formula & space group & experiment & functional & result \\
\hline
BT8 silicon & - & Si (Fd-3m): smallest direct gap = 3.4 eV (298 K, at Γ) & DFT-HSE06 & theoretical least direct gap 1.48 eV \\
Co2 Fe1 H1 W1 & P4/mmm & - & DFT-r2SCAN & net moment 0.2 μB/atom \\
Hf2 Ru3 Si1 & P6$_{3}$/mmc & - & DFT-r2SCAN & energy of formation -0.7 eV/atom \\
Fe2 La3 Na1 O9 & P3c1 & - & r2SCAN+U & energy of formation -2.7 eV/atom \\
K1 Sb4 Tl1 Zn4 & Pmc2$_{1}$ & - & DFT-r2SCAN & net moment 0.0 μB/atom \\
Nb3 Te4 & P6$_{3}$/m & - & DFT-PBE & net moment 0.0 μB/atom \\
Br6 Ca1 Cs2 Sn1 & Fm-3m & - & an optimally tuned hybrid (PBE-based, with a spin-orbit correction) & theoretical excess of the least direct gap over the band gap, by the optimally tuned hybrid 0.00 eV \\
K2S2O7 & Cm & K2S2O7 (C2/c): formation enthalpy = -474.2 kcal/mol, or -1.869 eV/atom & DFT-PBE & energy of formation -1.6 eV/atom \\